* NaCaSbCl6 [P312]: MACE-MPA-0+D3(BJ) (machine-learned potential) bulk modulus B 21 GPa
* Sc6TeO4 [C2/m]: MACE-MPA-0 (machine-learned potential) modulus of rigidity (Hill average) 32.04 GPa, VRH Young's modulus 87.65 GPa, νH 0.368, speed of sound (longitudinal, polycrystalline) 5.662 km s⁻¹, transverse acoustic velocity vT in polycrystalline form 2.591 km s⁻¹, θD from elastic constants 355.8 K